WMoTe4 (#164), neutral Te vacancy (site 3 of 4), 36-atom cell; HSE06@PBE; computed largest gap near EF: 0.792 eV; computed HOMO-LUMO energy gap ΔEHL: 0.792 eV
InGa4As5 (#160), (11-20) face, 6.2 Å film; MACE-MPA-0 (machine-learned potential); E_surf: 0.5 J/m²
In2TeS (#31), (100) face, 6.4 Å film; DFT-PBEsol; ionization potential: 5.3 eV
Sn2S3Se (#31); PBE+D3(BJ); lattice parameter a: 3.712 Å; b: 6.419 Å; lattice parameter c: 11.75 Å; volumetric mass density: 4.895 g cm⁻³; average nearest-neighbor distance ⟨dNN⟩: 2.607 Å; average interlayer distance d: 5.875 Å